First-principles data

compound; space group; system; theory; remark; result
AlGaInN3; P4mm; -; PET-OMat-S (machine-learned potential); -; "shear modulus (VRH average) 88.39 GPa; Hill-averaged Young's modulus 225.3 GPa; elastic stiffness constant C11 445.1 GPa; elastic stiffness constant C12 19.29 GPa; elastic stiffness constant C13 93.68 GPa; elastic stiffness constant C33 230.3 GPa"
S3Sb4Se3; -; two-dimensional structure, +2% biaxial strain in its plane; DFT (PBEsol); doubtful; VBM depth below vacuum 5.42 eV